Simulation summary

Crystal  Space group  System  Functional  Remark  Result
NiAl  Pm-3m  under a constant hydrostatic pressure of 4 GPa, in shear on (110) along [001], other stresses relaxed, stress and strain counted from the hydrostatic state  DFT-PBEsol  past the first instability in r2SCAN  shear stress (true) at 21% applied shear strain 18.2 GPa; shear stress (true) at 24.5% applied shear strain 18.5 GPa; shear stress (true) at 28% applied shear strain 18.2 GPa; shear stress (true) at 31.5% applied shear strain 17.4 GPa
reaction WBr5(g) + SiHCl3(g) → W(SiCl3)Br4(g) + HBr(g)  -  -  transition-state theory with Eckart tunneling on PBE0-D3(BJ)//ωB97X-D3(BJ)  not checked against measurements; strong spin-orbit coupling is left out  log10 of the bimolecular rate constant in cm³/(molecule·s) at 100 °C (high-pressure limit) -30.1; log10 of the bimolecular rate constant in cm³/(molecule·s) at 200 °C (high-pressure limit) -27.0; log10 of the bimolecular rate constant in cm³/(molecule·s) at 300 °C (high-pressure limit) -25.0; log10 of the bimolecular rate constant in cm³/(molecule·s) at 400 °C (high-pressure limit) -23.5